DFT results

Crystal	Symmetry	Functional	Average electron effective mass [m0]	lab value
ZrSe₃	P2₁/m	r²SCAN	0.32	-
PbZrO₃	Pbam	r²SCAN	0.40	-
Rb₂ZrO₃	Cmc2₁	r²SCAN	0.53	-
Cr₂SeS₂	C2/c	r²SCAN	1.44	-
CrSI	P4₂/mmc	r2SCAN+rVV10	0.29	-
NbSeBr	R3m	r2SCAN+D4	3.82	-
Zn2As2O7	C2/m	r²SCAN	0.32	-
HgAsO₃	P3̄1m	r²SCAN	0.23	-
Sr₂BiTaO₆	P1̄	r²SCAN	0.72	-
chalcopyrite AgAlSe2	I-42d	r²SCAN	0.17	-
CsSn2IBr4	I4/mcm	r2SCAN+rVV10	0.27	-
SrCu2O2	I41/amd	r2SCAN+rVV10	0.35	-
chalcopyrite CuAlS₂	I4̄2d	r²SCAN	0.40	electron mass 0.12 m_e (single crystal, exciton reflectivity analysis)
LiBiO₂	Pnma	r2SCAN+D4	0.39	-
PbInBr₃	R3̄	r²SCAN	0.99	-
ordered GeTe₀.₇₅S₀.₂₅	R3m	r²SCAN	0.38	-